Task: estimate the PET-OMAD-S (machine-learned potential) result for intermetallic ZrTi2Ag (No. 123).
Answer: shear modulus (VRH average) 31.51 GPa, modulus of elasticity (Hill average) 85.49 GPa, C11 137.4 GPa, C12 58.63 GPa, C13 97.67 GPa and C33 122.6 GPa

Task: estimate the GGA-PBEsol result for pyrite-type GeN2.
Answer: shear modulus (VRH average) 230.9 GPa, modulus of elasticity (Hill average) 533.6 GPa, C11 521.7 GPa, C12 126.2 GPa and C44 256.1 GPa

Task: estimate the SevenNet-0+D3(BJ) (machine-learned potential) result for K2ScSbS4 (No. 10).
Answer: shear modulus (VRH average) 20.37 GPa, modulus of elasticity (Hill average) 52.70 GPa, highest Γ-point phonon frequency of the simulation cell 264.0 cm-1, isotropic Poisson ratio (VRH) 0.293, longitudinal sound speed in the polycrystalline material 4.635 km/s and polycrystalline transverse sound velocity 2.506 km/s

Task: estimate the GFN1-xTB (tight binding) result for PbGe2Si5 (No. 25).
Answer: shear modulus (VRH average) 25.58 GPa, modulus of elasticity (Hill average) 68.20 GPa, isotropic Poisson ratio (VRH) 0.333, longitudinal sound speed in the polycrystalline material 4.971 km/s, polycrystalline transverse sound velocity 2.487 km/s and θD^el 285.1 K

Q: What does rVV10 give for Zn2SiGeSe6 (No. 146)?
A: The shear modulus (VRH average) is 14.51 GPa, the modulus of elasticity (Hill average) is 38.89 GPa, the highest Γ-point phonon frequency of the simulation cell is 320.1 cm-1, the ΔH_mix relative to ZnGeSe3 (R-3) and ZnSiSe3 (R-3) is 0.777 meV per atom and the isotropic Poisson ratio (VRH) is 0.340.

Q: What does GGA-PBEsol give for Ba2PbGeO6 (No. 4)?
A: The shear modulus (VRH average) is 25.26 GPa, the modulus of elasticity (Hill average) is 65.86 GPa, the isotropic Poisson ratio (VRH) is 0.303, the longitudinal sound speed in the polycrystalline material is 3.862 km/s and the polycrystalline transverse sound velocity is 2.051 km/s.

Task: estimate the PET-MAD-S 1.6 (machine-learned potential) result for MgZn2WN4 (I-42m).
Answer: shear modulus (VRH average) 68.29 GPa, modulus of elasticity (Hill average) 176.7 GPa, C11 207.7 GPa, C12 109.4 GPa, C13 115.6 GPa and C33 191.4 GPa

Task: estimate the rVV10 result for WMo2S5Te (No. 156).
Answer: shear modulus (VRH average) 35.29 GPa, modulus of elasticity (Hill average) 87.35 GPa, C11 194.5 GPa, C12 47.59 GPa, C13 17.19 GPa and C33 52.79 GPa

Task: estimate the GGA-PBEsol result for rock-salt ScAs.
Answer: shear modulus (VRH average) 56.76 GPa, modulus of elasticity (Hill average) 141.4 GPa, C11 212.5 GPa, C12 32.76 GPa, C44 41.37 GPa and highest Γ-point phonon frequency of the simulation cell 252.5 cm-1

Q: What does Stillinger-Weber (force field) give for Cd4HgSeTe4 (No. 82)?
A: The shear modulus (VRH average) is 20.39 GPa, the modulus of elasticity (Hill average) is 53.08 GPa, the C11 is 68.55 GPa, the C12 is 31.13 GPa, the C13 is 33.91 GPa and the C33 is 65.96 GPa.

Task: estimate the MACE-MPA-0 (machine-learned potential) result for CaScNi2Al4 (Amm2).
Answer: shear modulus (VRH average) 52.11 GPa, modulus of elasticity (Hill average) 128.0 GPa, isotropic Poisson ratio (VRH) 0.228, longitudinal sound speed in the polycrystalline material 6.231 km/s, polycrystalline transverse sound velocity 3.700 km/s and θD^el 475.1 K

Task: estimate the PET-OMat-S (machine-learned potential) result for RuPdSi (ruthenium palladium silicide) (No. 216).
Answer: shear modulus (VRH average) 65.17 GPa, modulus of elasticity (Hill average) 174.9 GPa, C11 352.5 GPa, C12 100.8 GPa, C44 40.58 GPa and isotropic Poisson ratio (VRH) 0.342